Compound  Symmetry  System  Functional  Direction-averaged surface stress (tensile positive) [N/m]
RbSb2(100) slab  C2/m  Rb termination above Sb  r2SCAN+rVV10  0.1
NiSi3P3  P21  (001) surface, ending in Si over SiP  r²SCAN  1.6
ErNiB4(100) slab  Pbam  B termination above B, ErNiB, B, B, ErNiB, B, B, B and B  r²SCAN  1.5
Y2Pt6Al(110) slab  C2/m  Pt termination above Y  r²SCAN  1.4
strontium bismuth tantalate (SrBi2Ta2O9)  Cmc2_1  (100) face, O termination above Bi  r2SCAN+rVV10  -0.2
CuAu-ordered CuInS2  P-4m2  (001) surface, ending in half a plane of Cu over S  r²SCAN  -0.1
Y3Co3Al(010) slab  Cmcm  2 Y termination above Co  r²SCAN  1.7
trigonal V6C5(0001) slab  -  a half-occupied layer of C termination above 3 V  r²SCAN  1.4
Ca6Al2O(20-1) slab  C2/m  2 Ca termination above Al  r²SCAN  0.2
GdCu4In(100) slab  F-43m  a half-occupied layer of Gd termination above 2 Cu  r²SCAN  1.6
IrO3  P6322  (10-11) surface, ending in half a plane of O over O, O and Ir  r²SCAN  0.2
NaIn  Fd-3m  (100) surface, ending in half a plane of NaIn over NaIn  r²SCAN  0.7
δ-tantalum nitride(331) slab  Fm-3m  a half-occupied layer of Ta termination above N  r²SCAN  1.0
Mg3Fe2O7(100) slab  Cmc2_1  O termination above Mg  r2SCAN+U  -0.3
Mn3Si  Pmmn  (001) surface, ending in 2 Mn over Si  r²SCAN  0.3
Sr3Fe2O8(001) slab  C2/m  Sr termination above 2 O  r²SCAN  0.9
Sc3Se(010) slab  Cmcm  Se termination above 2 Sc  r²SCAN  0.2
CaRhIn(101) slab  Pnma  CaRh termination above Ca  r²SCAN  0.8
Ti2B3(110) slab  Cmcm  Ti termination above Ti and B  r²SCAN  1.6
Ti6In2N(101) slab  P4/mmm  a half-occupied layer of Ti termination above TiIn  r²SCAN  1.8
MgSe2(001) slab  Pnnm  a half-occupied layer of MgSe2 termination above MgSe2  r²SCAN  0.4
CoGeS(010) slab  P2_1/c  GeS termination above Co  r²SCAN  -0.5
Y3Ag3Ga8(123) slab  Immm  Ga termination above Ga and YAgGa  r²SCAN  1.8
C17H9Cl2NO3Pb(100) slab  P-1  H termination above Cl  r2SCAN+rVV10  0.1
gadolinium ditelluride (GdTe2)  P4/nmm  (001) face, Te termination above Gd  r2SCAN+rVV10  2.0
TiPt5Ga(101) slab  P4/mmm  a half-occupied layer of Pt termination above Pt and Pt  r²SCAN  1.8
BiSiSe3(10-17) slab  R-3  Se termination above Se (out of SiSe), Si (out of SiSe), BiSe and Se  r2SCAN+rVV10  0.3
V3Sn(010) slab  Cmcm  VSn termination above 2 V  r²SCAN  2.0
B2 ZrIr(100) slab  -  a half-occupied layer of Ir termination above Zr  r²SCAN  1.7
C28H22CuN8O6  P-1  (010) surface, ending in half a plane of H over H  r2SCAN+rVV10  -0.2
La2AuP2O(010) slab  C2/m  La2AuP2O termination above La2AuP2O  r²SCAN  0.5
TbCo2B2  I4/mmm  (001) surface, ending in half a plane of Tb over B  r²SCAN  1.1